Sn3AsTe2 (space group No. 164) | DFT (PBEsol) | magnetic moment per atom: 0.0 μB per atom
BiMnAuO5 (space group No. 55) | r2SCAN+U | volume per atom: 13 Å3/atom
Ca3MgGeN4 (space group No. 52) | r2SCAN meta-GGA | volume per atom: 14 Å3/atom
CdB4N4 (space group No. 187) | r2SCAN meta-GGA | minimum plasma frequency over polarization directions: 0.13 eV | intermediate-to-maximum principal plasma frequency ratio: 1 | flat-surface solar absorptance: 65 % | visible light transmittance of a film 10 nm thick: 67 % | −ε_1/ε_2 at 633 nm: 0.15 | reflectance R at λ = 633 nm: 40 %
GeAs (space group No. 164) | r2SCAN+D4 | ΔE_f: 0.0 eV/atom
ScRh2Ga9 (114) (space group No. 87) | r2SCAN meta-GGA | surface energy: 0.8 J/m^2
AgZn2AlSe4 (space group No. 121) | r2SCAN meta-GGA | magnetic moment per atom: 0.0 μB per atom
MoTc4Si3 (space group I4/mcm), spin-orbit: if heavy | r2SCAN with the coupling to phonons | electronic heat capacity coefficient calculated with r2SCAN, after any correction for spin-orbit interaction: 38.03 mJ/(mol K²)